Computed values

According to rev-vdW-DF2//r2SCAN+rVV10, the reaction O-Si(nPr)(OMe)2* + H2O → O-Si(nPr)(OH)(OMe)* + MeOH (co-reactant's ligand exchange; following O-H* + Si(nPr)(OMe)3 → O-Si(nPr)(OMe)2* + MeOH; the grafted Si is bonded to one O of the surface) on amorphous SiO2 with a surface OH concentration of 4.1 per nm² (1.45 nm² cell) (remark: r2SCAN+rVV10 missed its lab check on barriers; one patch of a glass that a learned potential made) has an activation barrier (from the adsorbed state) of 0.99 eV, a transition-state energy (relative to the separated reactants) of 0.67 eV, a reverse barrier (from the adsorbed products) of 0.79 eV and an overall barrier (largest rise from any state to a later one, desorption included) of 0.99 eV. At the RPBE//r2SCAN+rVV10 level, the reaction GeH3* + H* → GeH2* + H2(g) (elimination from an adsorbed fragment; the group's H leaves with the other site's H, and its Ge atom bonds to that site) at two neighbouring rebonded atoms at a step's foot (Si-GeH3 and Si-H) on otherwise H-covered Si(001)-2×1 with rebonded SB steps (4.73 nm² cell) (remark: not checked against measurements) shows an activation barrier of 2.64 eV and a reverse barrier (from the adsorbed products) of 1.74 eV. According to RPBE//r2SCAN+rVV10, the reaction Si2H6(g) + H* → SiH3* + SiH4(g) (exchange with a surface group; the molecule's Si atom gives one of its own H atoms to the leaving group, and takes the surface's) at a surface Si atom on H-covered Si(001)-2×1, with one Ge atom just under the site (2.36 nm² cell) (remark: not checked against measurements) has an activation barrier (from the adsorbed state) of 1.55 eV, a transition-state energy (relative to the separated reactants) of 1.93 eV, a reverse barrier (from the adsorbed products) of 1.85 eV and an overall barrier (largest rise from any state to a later one, desorption included) of 1.93 eV.